{"formula": "Ge4Se3S", "sg": "Pmn21", "xc": "HSE", "calculated least direct gap [eV]": 0.96}
{"formula": "Li4Sr3Si2N6(11-2) surface", "sg": "C2/m, monoclinic", "xc": "r²SCAN", "ionization energy [eV]": 2.59}
{"formula": "Ti5O", "sg": "C2/m, monoclinic", "xc": "r²SCAN", "magnetic moment [μB per atom]": 0.00}
{"formula": "Mn2CrI4Br2", "sg": "C2/m, monoclinic", "xc": "r²SCAN", "shear modulus [GPa]": 7, "Young's modulus [GPa]": 17}
{"formula": "ReAl", "sg": "P4/nmm, tetragonal", "xc": "r²SCAN", "shear modulus [GPa]": 161, "Young's modulus [GPa]": 394}
{"formula": "ThAgSn2", "sg": "P4/mmm", "xc": "r²SCAN", "density [g/cm³]": 9.48, "energy above competing phases [meV/atom]": 76, "cohesive energy [eV/atom]": 4.19, "states at Fermi level [per eV per atom]": 0.56}
{"formula": "Ti6N5", "sg": "C2/m, monoclinic", "xc": "r²SCAN", "volume [Å³ per atom]": 10.3}
{"formula": "YCu2", "sg": "Imma", "case": "(011) surface", "xc": "r²SCAN", "surface energy [J/m²]": 1.19}
{"formula": "Cr2GeTeO8", "sg": "Cmmm, orthorhombic", "xc": "r2SCAN+U", "remark": "without scattering by spins", "lattice thermal conductivity along a at 300 K by the Boltzmann equation in r2SCAN+U [W/(m K)]": 38.86, "lattice thermal conductivity along b at 300 K by the Boltzmann equation in r2SCAN+U [W/(m K)]": 27.90, "lattice thermal conductivity along c at 300 K by the Boltzmann equation in r2SCAN+U [W/(m K)]": 49.82, "lattice thermal conductivity in its best direction at 300 K by the Boltzmann equation in r2SCAN+U [W/(m K)]": 49.82, "mean lattice thermal conductivity with one isotope of each element at 300 K by the Boltzmann equation in r2SCAN+U [W/(m K)]": 40.17}
{"formula": "V2O3F3", "sg": "P1, triclinic", "xc": "r2SCAN+U", "volume [Å³ per atom]": 12.5}
{"formula": "zircon-type TmVO4", "case": "temperature: 300, grain: 20, mass of: Tm, mass: 60.4", "xc": "Boltzmann equation in r2SCAN, with Tm's mass set to 60.4", "mean lattice thermal conductivity at 300 K by the Boltzmann equation in r2SCAN, with one element's mass changed [W/(m K)]": 9.67, "lattice thermal conductivity in its best direction at 300 K by the Boltzmann equation in r2SCAN, with one element's mass changed [W/(m K)]": 12.24, "lattice thermal conductivity in its worst direction at 300 K by the Boltzmann equation in r2SCAN, with one element's mass changed [W/(m K)]": 8.38, "ratio of the best direction's lattice thermal conductivity to the worst's at 300 K by the Boltzmann equation in r2SCAN, with one element's mass changed": 1.46, "mean lattice thermal conductivity with one isotope of each element at 300 K by the Boltzmann equation in r2SCAN, with one element's mass changed [W/(m K)]": 9.68, "mean width of the phonons, as a share of their frequency, at 300 K by the Boltzmann equation in r2SCAN, with one element's mass changed [%]": 1.91}
{"formula": "La5NiPb3", "sg": "P63/mcm", "xc": "r²SCAN", "remark": "the magnetic order is undecided", "largest atomic moment [μB]": 0.06, "magnetisation [T]": 0.03, "lead of parallel spins over the best other order [meV per magnetic atom]": 3}
{"formula": "LiInSiO4", "sg": "Pnma, orthorhombic", "xc": "Meep, on r2SCAN with the gap of HSE06", "efficiency of a flat lens's zone at 633 nm [%]": 14}
{"formula": "Y5Ge6", "sg": "Cmmm", "case": "(131) surface", "xc": "r²SCAN", "surface energy [J/m²]": 0.89}
{"formula": "Sr3Ni7N4", "sg": "Immm", "xc": "r²SCAN", "shear modulus [GPa]": 43, "Young's modulus [GPa]": 113}
{"formula": "ordered Mg2.5Zn0.5N2", "sg": "Pmmn, orthorhombic", "xc": "HSE", "lattice thermal conductivity in its best direction at 300 K by the Boltzmann equation in HSE06 [W/(m K)]": 8.03}